DFT results

We ran LDA on TiAg3LiSe2S2 [Cmm2, orthorhombic] and found that its calculated bandgap energy is 1.15 eV. When Bi2SrBaS5 [Cm, monoclinic] (+2.4% shear strain between [100] and [010]) is calculated with GLLB-SC, the calculated bandgap energy is 2.63 eV. Measurements on Ta3Sb (Pm-3n) find a band gap of 0 eV (A15, a metal, no gap). When Ta3Sb [Pm-3n, cubic] is calculated with HSE06, the calculated bandgap energy is 0.00 eV. We ran HSE06 on ordered AlP0.8Sb0.2 [R3m, rhombohedral] and found that its calculated bandgap energy is 0.54 eV. We ran mBJ on Li4K2PSb [Pmm2, orthorhombic] and found that its calculated bandgap energy is 1.81 eV. We ran HSEsol+SOC on SnZnCu2Se3Te [Cm, monoclinic] (-1.2% biaxial strain in the (001) plane) (remark: doubtful) and found that its calculated bandgap energy is 0.35 eV. We ran HSE06 on SbSO [I4/mmm] (remark: doubtful) and found that its calculated bandgap energy is 0.37 eV. When VCsOBr3Cl [P1, triclinic] is calculated with HSE06, the calculated bandgap energy is 2.09 eV. When Ni2PtFe3 [Cmmm, orthorhombic] is calculated with optB88-vdW, the calculated bandgap energy is 0.00 eV. We ran optB88-vdW on VK2Cl3F [Immm, orthorhombic] (remark: not the ground state) and found that its calculated bandgap energy is 0.21 eV. We ran r2SCAN on ZrSc2N3 [Immm, orthorhombic] (-1.5% uniaxial strain along [010], other dimensions held) and found that its calculated bandgap energy is 0.00 eV. When Ga3AlSe4F4 [P3m1, trigonal] (on the lattice of AlGa3S4F4) is calculated with HSE06+D3(BJ), the calculated bandgap energy is 4.14 eV. We ran r²SCAN+rVV10 on MoNi3 [P63/mmc] and found that its calculated bandgap energy is 0.00 eV. We ran HSE06 on FeHf4 [I4/m, tetragonal] (at 6 GPa) and found that its calculated bandgap energy is 0.00 eV. We ran HSEsol on ZnPtZr [P-62m, hexagonal] (on the lattice of ZrPtAl) and found that its calculated bandgap energy is 0.00 eV. We ran HSE06 on Cd2SnS3 [P-3m1] (on the lattice of Pb2SnS3) and found that its calculated bandgap energy is 0.94 eV. When In2SeMoO8 [Cmmm, orthorhombic] is calculated with HSE06, the calculated bandgap energy is 0.00 eV. We ran TASK on AgK2I2Br [Immm, orthorhombic] and found that its calculated bandgap energy is 4.04 eV. As measured, AgGaS2 (I-42d) has a band gap of 2.64 eV (chalcopyrite). When chalcopyrite AgGaS2 [I-42d] is calculated with MS0, the calculated bandgap energy is 1.46 eV. We ran HSE12s on TiMo6 [R-3m] and found that its calculated bandgap energy is 0.00 eV. When ordered Cd0.2Mg0.8O [I-4m2, tetragonal] is calculated with r²SCAN+D4, the calculated bandgap energy is 2.36 eV. When PbLaSbO6 [P312, trigonal] (at 20 GPa) is calculated with mBJ, the calculated bandgap energy is 3.90 eV. We ran r²SCAN+SOC on CGe2 [I41/amd, tetragonal] and found that its calculated bandgap energy is 0.00 eV. When NiPd2 [I4/mmm, tetragonal] is calculated with vdW-DF-C09, the calculated bandgap energy is 0.00 eV. When SnZrO4 [Cmmm, orthorhombic] is calculated with DD-RSH-CAM, the calculated bandgap energy is 5.03 eV. When K2CdThTe4 [P2/m] is calculated with DSH, the calculated bandgap energy is 1.89 eV. We ran HSE06 on Ga2Cu2YMg [P-3m1, trigonal] (on the lattice of MgYIr2Ga2) and found that its calculated bandgap energy is 0.00 eV. When In3AlSi2S2 [C2, monoclinic] is calculated with DSH, the calculated bandgap energy is 1.62 eV. When Th2NiMgN4 [Pmm2, orthorhombic] (+4.5% shear strain between [001] and [100]) is calculated with HSE12s (remark: doubtful), the calculated bandgap energy is 1.78 eV. When NiCo3AgNb [R3m, rhombohedral] is calculated with HSE06, the calculated bandgap energy is 0.00 eV. When calcium pyrotantalate [Fd-3m, cubic] (at 2.5 GPa) is calculated with LAK, the calculated bandgap energy is 2.80 eV. When TiTeS [Cm, monoclinic] is calculated with HISS (remark: doubtful), the calculated bandgap energy is 0.63 eV.